DFT results

compound  symmetry  experimental value  method  formation energy [eV per atom]
Ti3GeO8  P2  -  HSE06 hybrid DFT  -2.79
NOF3  R3m, No. 160  -  r²SCAN+rVV10  -0.59
HgGa2S2  R-3m, No. 166  -  r²SCAN+rVV10  -0.55
AuAl5S8  F-43m, No. 216  -  r²SCANh  -1.11
CoNi4Zn2Si8  I4/mmm, No. 139  -  GGA-PBEsol  -0.44
Mg2VO3  I4/mmm, No. 139  -  r2SCAN meta-GGA  -2.71
Bi2Ti2O7  Ima2, No. 46  -  r²SCAN+rVV10  -2.48
SOF2  P21, No. 4  -  HSE06+D3  -1.59
ordered Na4.5Li1.5Fe3P4O16  R3, No. 146  -  r²SCAN+U  -2.33
Hg2TeF5  P41212, No. 92  -  r²SCAN+rVV10  -1.76
La2W3O12  P-1  La2W3O12 (C2/c): formation enthalpy -4540 kJ/mol  r²SCAN0  -2.79
Na4Zn3V3O12Cl  R3c, No. 161  -  r2SCAN meta-GGA  -2.16
CoGaAs  F-43m, No. 216  -  r2SCAN meta-GGA  -0.12
GaGeNbO6  I-4  -  r2SCAN meta-GGA  -2.25
Ca2SnO4  Pbam, No. 55  -  r2SCAN meta-GGA  -2.73
Ca5Al6O14  Cmc21  -  r2SCAN meta-GGA  -3.31